Q: What does r²SCAN-D4/SMD//B3LYP-D4 give for aqueous-phase H₂SO₅ oxidation of the Ge-H bond in the GeH₂(GeH₃)-H cluster model of Ge (3 additional explicit water molecules, 1 M preassociated etchant, single-step oxidation) (remark: this method missed its lab check; B3LYP-D4 and ωB97M-V disagree, so the saddle may be misplaced; ωB97M-V's barriers for Ge and SiGe are far above those from measured etch rates)?
A: The Gibbs free energy barrier at 25 °C (largest rise from the reactants or any preceding minimum) is 61.7 kJ mol⁻¹ and the log10(k_Eyring/s⁻¹) per bond at 25 °C with 1 mol/L pre-associated etchant is 2.0.